When CrRh (P4/mmm) is calculated with MACE-MPA-0 (machine-learned potential), the single-crystal elastic constant C44 is 151.5 GPa, the Voigt-Reuss-Hill Poisson ratio ν_VRH is 0.223, the polycrystalline longitudinal sound velocity is 6.031 km s⁻¹, the v_t (polycrystal) is 3.603 km s⁻¹ and the Debye temperature from elastic wave velocities is 501.2 K. We ran optPBE-vdW on AuLaO2 (R-3m) (on the lattice of AgLaO2) and found that its theoretical band gap E_g is 3.1 eV. We ran PBEsol on Pd3PtTe4 (C2/m) and found that its bulk elastic modulus is 121 GPa. We ran r2SCAN on SnGe2N4 (Imma) (+1.5% biaxial strain in the (010) plane) (remark: without LO-TO splitting) and found that its top zone-centre optical mode is 768 cm^-1. We ran r2SCAN on strontium thioaluminate (I422) and found that its bulk elastic modulus is 40 GPa. We ran PBEsol on PbSnSi (P-3m1) and found that its density of states within about 0.2 eV of the Fermi energy is 0.290 states/eV per atom, its isotropic shear modulus μ (Hill approximation) is 13.23 GPa, its VRH Young's modulus is 35.88 GPa, its single-crystal elastic constant C11 is 54.12 GPa, its single-crystal elastic constant C12 is 35.34 GPa and its single-crystal elastic constant C13 is 29.51 GPa. We ran r2SCAN on layered perovskite TiLaNaO4 and found that its theoretical lowest direct bandgap is 2.915 eV. We ran SG4 on W2ScCsO8 (P-3m1) and found that its relative permittivity ε_r (electronic contribution, averaged over directions) is 2.975, its direction-averaged n(0) is 1.725 and its extraordinary minus ordinary refractive index is -0.067. We ran r2SCAN on SnHf3O8 (I-42m) (biaxially strained by +1.2% in the (001) plane) and found that its unit-cell parameter a is 5.126 angstrom, its unit-cell parameter c is 10.42 angstrom, its calculated density is 9.486 g/cm3, its average nearest-neighbor distance is 2.042 angstrom, its shortest bond length from Hf to its first coordination sphere is 2.071 angstrom and its ε_⊥ (normal to the (001) plane) is -0.664 %. We ran PBEsol on FeGa2Te4 (P-42m) (-2.4% uniaxial strain along [001]) (remark: not the ground state) and found that its total magnetic moment per atom is 0.6 Bohr magnetons per atom. When Bi2Zn2MgCaN6 (P1) is calculated with LDA (remark: doubtful: it includes the strain energy of another functional's geometry), the energy relative to the composition-weighted average of CaMg3Bi2N6 and CaZn3Bi2N6 in their P1 forms is -2.390 meV per atom. We ran PET-OMAD-S (machine-learned potential) on SnMg2SiO6 (C2/m) (remark: doubtful: the cell and its end members may not have kept one structure) and found that its energy relative to the composition-weighted average of MgSiO3 and MgSnO3 in their Cmcm forms is 46.21 meV per atom. When Sr2TaNbO7 (Cm) (-3% biaxial strain in the (001) plane) is calculated with B1WC, the theoretical lowest direct bandgap is 5.786 eV. When Al3Ni2Mo (P4/mmm) is calculated with r2SCAN+rVV10 (remark: doubtful: it includes the strain energy of another functional's geometry), the ΔH_f is -0.5 eV atom⁻¹. We ran PBEsol on WTa7 (Cmmm) and found that its lowest q = 0 optical phonon frequency ν_opt (minus sign if imaginary) is 101.9 cm^-1. When AgRu2Ta (I-4m2) is calculated with r2SCAN, the volume per atom is 15 Å³/atom.